Formula & Case & Functional & Remark & Binding energy with respect to atomic H (positive = exothermic binding), q = +2 → +2 [eV] & Energy released on capture of an isolated hydrogen atom from vacuum (E$_F$ − E$_V$ = 0 in 4H-SiC) [eV] \\
\hline
a Si vacancy with added H near the interface of SiO2 on the polar faces of 4H-SiC & 0.7 Å into the 4H-SiC from interface 1, the Si face, (0001), of 4H-SiC against SiO2 & DFT-r2SCAN & one site in one model; the defect moves or rebonds away from this site; includes a wider rearrangement of the stack; the passivant doesn't stay bonded at the defect; its depth differs with its charge; not checked against measurements & 1.80 & 2.54 \\